r²SCAN+rVV10 run on MoNi2 (I4/mmm) finished: density of states within about 0.2 eV of the Fermi energy = 0.968 states/eV per atom, mean Fermi speed = 3.370 10⁵ m/s
DFT (r2SCAN) run on Ca5Pd4Ag (P4/mmm), (101) surface, 13.7 Å film finished: density of states within about 0.2 eV of the Fermi energy = 0.444 states/eV per atom
MS-PBEl run on ScWO₄ (Cmmm, no. 65), (010) surface plane, 13.9 Å slab finished: density of states within about 0.2 eV of the Fermi energy = 0.430 states/eV per atom
DFT (PBEsol) run on InVSe₂ (P6̄m2, no. 187), (112̄0) surface plane, 6.6 Å slab finished: density of states within about 0.2 eV of the Fermi energy = 0.534 states/eV per atom
BEEF-vdW run on AgCuSb (I4/mmm, no. 139), (100) surface plane, 8.3 Å slab finished: density of states within about 0.2 eV of the Fermi energy = 0.407 states/eV per atom
hybrid DFT (HSE06) run on La₂Pt₃PdSn₂ (P3m1, no. 156), (112̄0) surface plane, 9.2 Å slab finished: density of states within about 0.2 eV of the Fermi energy = 0.458 states/eV per atom
hybrid DFT (HSE06) run on Y₆PSe₃S₂ (C2/m, no. 12), (010) surface plane, 11.8 Å slab finished: density of states within about 0.2 eV of the Fermi energy = 0.329 states/eV per atom
r²SCAN+SOC run on La3Pt4Ge2 (C2/m), (001) surface, 16.5 Å film finished: density of states within about 0.2 eV of the Fermi energy = 0.542 states/eV per atom
TASK run on Cr₂As (P4/nmm, no. 129), (001) surface plane, 6.2 Å slab finished: density of states within about 0.2 eV of the Fermi energy = 0.880 states/eV per atom, spin polarization near EF = 58.40 %, max. atomic spin moment ms = 3.569 μB
OFR2 run on Ti2Pt3Zn2 (R-3m), (10-11) surface, 11.2 Å film finished: density of states within about 0.2 eV of the Fermi energy = 0.564 states/eV per atom
hybrid DFT (HSE06) run on Hf₂NiGeSi (C2/m, no. 12), (010) surface plane, 5.8 Å slab finished: density of states within about 0.2 eV of the Fermi energy = 0.601 states/eV per atom
hybrid DFT (HSE06) run on PtNiGa (C2/m, no. 12) finished: density of states within about 0.2 eV of the Fermi energy = 0.307 states/eV per atom
DFT (PBEsol) run on BaPd2Au (R-3m), (11-20) surface, 6.9 Å film finished: density of states within about 0.2 eV of the Fermi energy = 0.422 states/eV per atom
SOGGA run on Cs₃PtO₄ (I4/mmm, no. 139), (100) surface plane, 13.5 Å slab finished: density of states within about 0.2 eV of the Fermi energy = 1.491 states/eV per atom
DFT (r2SCAN) run on TiCo₂P₂ (P3̄m1, no. 164), (112̄0) surface plane, 3.6 Å slab finished: density of states within about 0.2 eV of the Fermi energy = 0.505 states/eV per atom, spin polarization near EF = -40.50 %, max. atomic spin moment ms = 1.682 μB
HSE12 run on SrMnGe (P4/nmm, no. 129), (100) surface plane, 4.0 Å slab finished: density of states within about 0.2 eV of the Fermi energy = 0.255 states/eV per atom, spin polarization near EF = 12.11 %, max. atomic spin moment ms = 4.140 μB
HISS run on Sr₃RhIn₃Sn₂ (P6̄2m, no. 189), (101̄0) surface plane, 6.7 Å slab finished: density of states within about 0.2 eV of the Fermi energy = 0.879 states/eV per atom
rev-vdW-DF2 run on BaScAu (P4/nmm, no. 129), (100) surface plane, 7.2 Å slab finished: density of states within about 0.2 eV of the Fermi energy = 1.694 states/eV per atom
DFT (PBEsol) run on CaRhSiN (P4/nmm, no. 129), (100) surface plane, 7.7 Å slab (remark: doubtful) finished: density of states within about 0.2 eV of the Fermi energy = 0.252 states/eV per atom
optB86b-vdW run on YCoGe₂ (Cmcm, no. 63) finished: density of states within about 0.2 eV of the Fermi energy = 0.489 states/eV per atom
r²SCAN+SOC run on Au (R3̄m, no. 166), (0001) surface plane, 21.4 Å slab finished: density of states within about 0.2 eV of the Fermi energy = 0.306 states/eV per atom
vdW-DF3-opt2 run on Ba₂Au₂Sn (Immm, no. 71), (100) surface plane, 9.5 Å slab (remark: doubtful) finished: density of states within about 0.2 eV of the Fermi energy = 0.561 states/eV per atom
DFT (PBEsol) run on Ir₄Co₅, (110) slab, roughly 11 Å in thickness, corresponding to a {100} face of the cubic parent finished: density of states within about 0.2 eV of the Fermi energy = 1.555 states/eV per atom, spin polarization near EF = -23.58 %, max. atomic spin moment ms = 1.507 μB
r²SCAN+D3(BJ)-ATM run on AgCu4Zn5 (P4/mmm), (110) surface, 4.0 Å film (remark: doubtful) finished: density of states within about 0.2 eV of the Fermi energy = 0.319 states/eV per atom
hybrid DFT (HSE06) run on TaMoN (R3m, no. 160), (112̄0) surface plane, 4.4 Å slab finished: density of states within about 0.2 eV of the Fermi energy = 0.282 states/eV per atom
DFT (r2SCAN) run on RhPdAs (P4/nmm, no. 129), (100) surface plane, 3.9 Å slab finished: density of states within about 0.2 eV of the Fermi energy = 0.425 states/eV per atom
BEEF-vdW run on Y₂CuAl₃ (P6₃/mmc, no. 194), (101̄0) surface plane, 14.3 Å slab finished: density of states within about 0.2 eV of the Fermi energy = 0.730 states/eV per atom
hybrid DFT (HSE06) run on Fe5Pt4Pd (P2/m), (110) surface, 6.9 Å film finished: density of states within about 0.2 eV of the Fermi energy = 0.286 states/eV per atom, spin polarization near EF = -10.83 %, max. atomic spin moment ms = 3.543 μB
DFT (PBEsol) run on Y₆CSe₃S₂ (C2/m, no. 12), (010) surface plane, 11.6 Å slab finished: density of states within about 0.2 eV of the Fermi energy = 0.544 states/eV per atom
DFT (r2SCAN) run on NiSnBi (R3̄m, no. 166), (112̄0) surface plane, 8.5 Å slab (remark: doubtful) finished: density of states within about 0.2 eV of the Fermi energy = 0.450 states/eV per atom
HISS run on Sc₂ZrGa₂, (101) slab, approximately 12 Å thick, indexed in the ordered unit cell, with Sn on the outermost Ga sites finished: density of states within about 0.2 eV of the Fermi energy = 0.668 states/eV per atom
HSE12 run on Zr2Pt2Ga (C2/c), (010) surface, 5.6 Å film finished: density of states within about 0.2 eV of the Fermi energy = 0.466 states/eV per atom